{"formula": "InBi2Se4I", "sg": "#63", "case": "(001) surface plane", "xc": "r2SCAN+rVV10", "γ_surf [J/m^2]": 0.27}
{"formula": "stannite Cu2ZnSiTe4", "sg": "I-42m", "xc": "r2SCAN+rVV10", "formation energy per atom [eV atom⁻¹]": -0.21}
{"formula": "NaSrP3O9·3H2O", "sg": "P-1", "xc": "r2SCAN0", "formation energy per atom [eV atom⁻¹]": -2.04}
{"formula": "InSr3P3", "sg": "#62", "xc": "DFT (r2SCAN)", "net spin moment [μB/atom]": 0.00}
{"formula": "CrSmTeO6", "sg": "#163", "xc": "PBE0", "theoretical density [g cm⁻³]": 6.20, "E_hull (compound itself excluded from the hull) [meV per atom]": -24}
{"formula": "SrP", "sg": "#189", "xc": "r2SCAN+rVV10", "formation energy per atom [eV atom⁻¹]": -1.25}
{"formula": "LiMnC2O6", "sg": "#2", "xc": "hybrid DFT (HSE06)", "computed minimum direct band gap [eV]": 3.24, "theoretical density [g cm⁻³]": 3.21}
{"formula": "V2Al3Y3O12", "sg": "#230", "xc": "derived from the filling of voids (a learned potential's choice of filling)", "interstitial lithium storage capacity [mAh/g]": 21}
{"formula": "Sc2GeTe4", "sg": "R-3m", "xc": "r2SCAN+rVV10", "remark": "the crystal is unstable", "energy of decomposition releasing solid tellurium [eV per Te atom]": -0.40}
{"formula": "Ga2Mn", "sg": "#123", "case": "no spin", "xc": "DFT (r2SCAN)", "mean atomic volume [Å³ per atom]": 14.2}
{"formula": "Ag2MgGeO4", "sg": "Pc", "xc": "hybrid DFT (HSE06)", "computed minimum direct band gap [eV]": 2.31}
{"formula": "tetragonal titanium hydride", "xc": "r2SCAN, harmonic", "lowest optical phonon frequency ω_opt(Γ) in r2SCAN (< 0 if imaginary) [1/cm]": 1086, "max. phonon frequency at q = 0 (r2SCAN, without NAC) [1/cm]": 1406, "r2SCAN frequency of the softest cell-doubling mode (imaginary shown as negative) [1/cm]": 176, "frequency of the most unstable phonon mode from r2SCAN (negative, or 0 if all modes are stable) [1/cm]": 0, "highest r2SCAN phonon frequency [1/cm]": 1425, "mode-averaged phonon frequency ω_avg from the r2SCAN meta-GGA [1/cm]": 915}
{"formula": "Ca4NH5", "sg": "#166", "xc": "r2SCAN+rVV10", "modulus of rigidity [GPa]": 36, "Young's modulus E [GPa]": 88}
{"formula": "K2NaAlF6", "sg": "Fm-3m", "xc": "DFT (r2SCAN)", "modulus of rigidity [GPa]": 34, "Young's modulus E [GPa]": 84}
{"formula": "CaZn2O3", "sg": "Immm", "xc": "r2SCAN+rVV10", "theoretical density [g cm⁻³]": 5.33, "E_hull (compound itself excluded from the hull) [meV per atom]": 98, "cohesive energy [eV atom⁻¹]": 4.46}
{"formula": "Cu5Ba10O17", "sg": "#71", "xc": "DFT (r2SCAN)", "modulus of rigidity [GPa]": 42, "Young's modulus E [GPa]": 110}